{"formula": "CaRhCoP2", "sg": "I-4m2", "case": "at 16 GPa", "xc": "hybrid DFT (HSE06)", "density of states within about 0.2 eV of the Fermi level [states/eV per atom]": 0.241, "spin polarisation near the Fermi level [%]": 13.97, "largest spin moment on one atom [μB]": 1.125}
{"formula": "RbInI4O12", "sg": "C2", "xc": "MACE-MPA-0 (machine-learned potential)", "volume [Å³/atom]": 19.3}